Computed values

We ran CCSD(T)//ωB97X-D3(BJ) on gaseous MoSCl (name: chlorosulfidomolybdenum) (remark: not checked against measurements; spin-contaminated) and found that its IP_vert is 8.60 eV and its adiabatic ionization energy is 8.27 eV.

When an In atom (neighbours O at 2.10, 2.17, 2.21, 2.23, 2.28 and 2.31 Å; H at 2.30 Å; nearest metal Zn at 3.03 Å; 2.3 Å from the defect) at interstitial H (charge 0; as H on metal; nearest metals Zn at 1.7 Å, Zn at 1.8 Å, In at 2.3 Å, In at 2.7 Å and Zn at 3.5 Å) in amorphous In-Zn-O with In:Zn = 1:2 is calculated with HSE06 on r2SCAN geometries (remark: a learned potential made the glass; this form is never the stable one in HSE06), the s-orbital spin population in the atom's PAW sphere is -0.005 electrons, the α minus β p-electron population in the atom's PAW sphere is -0.003 electrons and the d component of the site-projected spin magnetisation (PAW sphere) is 0.002 electrons.